Computed values

When substitutional Co in copper (Cu) is calculated with r²SCAN, the on-site magnetic moment of the solute is 1.8 μ_B and the defect-induced change in total magnetic moment is 1.8 μ_B.
We ran r²SCAN+rVV10 on the reaction TiCl4 → TiCl3* + Cl* at a full inhibitor layer of acetic acid (bound by AcOH → C2H3O2* + ½ H2; 5.6 per nm²), less one molecule per cell, on pristine (100) surface of TiN (1.78 nm² supercell) (remark: not checked against measurements) and found that its adsorbed-product state energy with respect to the isolated reactants is -1.59 eV.
When gaseous Ga2Br6 in the saturated vapor over solid Ga2Br6 (molecular crystal in the P21/c structure, primitive cell of 2 formula units) is calculated with PBE0-D4//rev-vdW-DF2 (remark: the same calculation in rev-vdW-DF2 missed its lab check on differences between like compounds; melting and decomposition are ignored; a very soft mode may overstate the entropy and pressure), the molar fraction at a saturation vapour pressure of 1 Torr is 0.51.
We ran LAK with a full core hole on r²SCAN geometries on an O atom (of a hydroxyl; neighbours Ga at 1.90 Å (which has 4 O), Ga at 2.15 Å (5 O); H at 0.970 Å; 0.97 Å from the defect) at interstitial H (charge +1; as a hydroxyl; nearest metals Ga at 2.4 Å, Ga at 2.6 Å, Ga at 2.6 Å, Ga at 3.1 Å and Ga at 3.4 Å) in amorphous Ga2O3 (a-Ga2O3) (broadening of 1 eV, energy axis shifted so the ZnO peak matches experiment) (remark: not checked against measurements; a learned potential made the glass; includes a lasting rearrangement of the glass) and found that its O K-edge σ_abs at peak 1 of 2 is 1.77 Mb and its oxygen K-edge photoabsorption cross section at peak 2 of 2 is 0.94 Mb.
When MoF6(ads) on Mo3Si(110) with Si termination is calculated with detailed balance with unit sticking on RPBE//rev-vdW-DF2 (remark: the same calculation in rev-vdW-DF2 missed its lab check on binding energies), the log10(k_des/s⁻¹) at 200 °C is 2.5, the log10(k_des/s⁻¹) at 300 °C is 4.7 and the log10(k_des/s⁻¹) at 400 °C is 6.2.
We ran r²SCAN+rVV10 on the reaction O-MoCl4* + NH3 → O-MoCl3(NH2)* + HCl (co-reactant's ligand exchange; following O-H* + MoCl5 → O-MoCl4* + HCl; the grafted Mo is bonded to one O of the surface) on α-cristobalite SiO2(101) with 4.9 Q3 silanols (single Si-OH) per nm² (1.63 nm² surface cell) and found that its R(H-Cl) in the transition-state geometry, new bond is 1.30 Å, its R(Mo-N) in the transition-state geometry, new bond is 1.93 Å, its d(N–H) at the TS (bond cleaved) is 2.12 Å, its d(Mo–Cl) at the TS (bond cleaved) is 4.51 Å and its minimum possible magnitude of the imaginary frequency at the saddle point is 64 1/cm.
When an interstitial Y atom in elemental silicon (Si) (net magnetization 0 μB (q = +3), 1 μB (q = +2)) is calculated with DD-r²SCAN (remark: such values missed their lab check), the vertical photoluminescence energy for electron capture at charge +3 is 0.87 eV, the vertical photoionisation energy for electron release from charge state +2 is 1.01 eV, the classical (Franck-Condon) emission energy for radiative hole capture at charge +2 is 0.14 eV and the vertical hole photoionization energy of the defect in charge state +3 is 0.27 eV.
We ran PBE0-D3(BJ) on the gas-phase reaction BH2(NH2) → BH2 + NH2 and found that its r(B-N), leaving ligand, reactant geometry is 1.385 Å, its total bond order to the leaving ligand (Wiberg-Mayer analysis) is 1.49, its reciprocal of the compliance constant of the bond that breaks is 692 N/m, its sum of Bader atomic charges over the leaving ligand in the reactant is -0.71 e and its unrelaxed electronic dissociation energy is 622 kJ mol⁻¹.
When a Ga2S3 monolayer in the α-In2Se3 structural family (at -2% biaxial strain, uniform polarization reversal at fixed lattice, starting with the fourfold metal below and sixfold above, s is the path length over all atoms) is calculated with r²SCAN+rVV10 (remark: not checked against measurements), the energy relative to the start at s = 1.92 Å is 124.6 meV per 5-atom cell.
We ran scalar-relativistic r²SCAN on an isolated pair of neutral He and Na atoms (lowest electronic state found, the interaction energy over the bare nuclei's repulsion) (remark: not checked against measurements) and found that its screening function at r = 0.6 Å is 0.106, its screening function at r = 0.7 Å is 0.0829, its screening function at r = 0.8 Å is 0.0623, its screening function at r = 0.9 Å is 0.0455, its screening function at r = 1 Å is 0.0327 and its screening function at r = 1.1 Å is 0.0233.
When H_i near the a-Al2O3/a-In3GaZn2O8 interface (depth 2.3 Å in a-Al2O3 from interface 1, 1 O bonds at charge +1, 1 Ga + 1 In bonds at charge -1, Fermi level at the a-In3GaZn2O8 valence-band maximum, referenced to H2 molecules) is calculated with r²SCAN (remark: one site in one model; its depth differs with its charge; not checked against measurements), the ΔH_f (q = -1) is 2.73 eV.
We ran r²SCAN+rVV10 on polar orthorhombic (Pca21) HfO2 with Zr on 75% of the cation sites (no applied stress, one SQS realization with cell contents Zr24Hf8O64) and found that its effective coordination number of zirconium is 6.8, its mean interatomic distance from Zr to its bonded neighbors is 2.146 Å, its effective coordination number of hafnium is 6.8, its mean interatomic distance from Hf to its bonded neighbors is 2.134 Å, its effective coordination number of oxygen is 3.4 and its mean interatomic distance from O to its bonded neighbors is 2.142 Å.